tetragonal rutile SnO2, O-site As (As(O)), charge +3, As relaxed off the site, like an interstitial beside a vacancy by r²SCAN => arsenic–tin separation (2nd–3rd closest Sn atoms neighbouring As or its initial position) 3.10 Å, spring constant for stretching between arsenic and each of the 2nd through 3rd closest tin atoms adjacent to it or to its initial position 1.7 eV/Å², interatomic distance between As and the 4th nearest of the oxygen atoms neighboring it or its starting position 3.62 Å, stretching constant k(As–O) for the 4th nearest O among atoms neighboring As or its starting site -0.1 eV/Å²